{"compound": "dicobalt carbide (Co2C)", "space_group": "Pnnm", "method": "r2SCAN meta-GGA", "maximum first-shell bond length around cobalt [Å]": 1.888}
{"compound": "La2Pt2In", "space_group": "P4/mbm", "method": "r2SCAN+SOC", "remark": "doubtful", "electronic density of states near the Fermi level (within about 0.2 eV) [states/eV per atom]": 0.533}
{"compound": "Cs2NaSbClF5", "space_group": "I4mm", "method": "PET-OMat-S+D3(BJ) (machine-learned potential)", "mean atomic volume [Å³/atom]": 21.3}
{"compound": "CaGeAs2", "space_group": "I-42d", "method": "DFT (PBEsol)", "remark": "doubtful: the gap is so narrow that the bands may be inverted", "hole eff. mass (directional harmonic avg.) [mₑ]": 0.178}
{"compound": "Na2LiMoO3F3", "space_group": "R3", "method": "HSE12", "computed E_g [eV]": 6.09}
{"compound": "GaSe2", "space_group": "P1", "system": "+0.8% uniaxial strain along [100]", "method": "DFT (PBEsol)", "mean atomic volume [Å³/atom]": 24.0}
{"compound": "TiAgPtAl", "space_group": "I-4m2", "method": "HSE06 hybrid DFT", "lowest q = 0 optical phonon frequency ν_opt (minus sign if imaginary) [cm-1]": 90.40}
{"compound": "KGdTe2", "space_group": "R-3m", "method": "r2SCAN meta-GGA", "formation enthalpy [eV/atom]": -1.65}
{"compound": "Ba3SnS4", "space_group": "Pmm2", "method": "SevenNet-0 (machine-learned potential)", "G_VRH [GPa]": 16.02, "Young's modulus E in the Hill approximation [GPa]": 41.79, "Poisson's ratio (Voigt–Reuss–Hill average)": 0.304, "longitudinal sound speed in the polycrystalline material [km s⁻¹]": 3.652, "v_t (polycrystal) [km s⁻¹]": 1.939, "Debye temperature (elastic) [K]": 203.0}
{"compound": "Li4CdN2", "space_group": "C2/m", "system": "ε_biax = -2.4% in the (0001) plane", "method": "r2SCAN+D4", "hole eff. mass (directional harmonic avg.) [mₑ]": 1.200, "50th-percentile optical transition energy [eV]": 3.868, "energy relative to the unstrained structure [meV per atom]": 6.230, "mean in-plane normal stress in the tension-positive convention [GPa]": -3.973}
{"compound": "Pd2ZrPb3", "space_group": "Fmm2", "method": "HSEsol", "mean atomic volume [Å³/atom]": 21.4}
{"compound": "C4H12CuN2O6", "space_group": "C2/c", "method": "HSE06+D3(BJ)", "computed E_g [eV]": 4.11}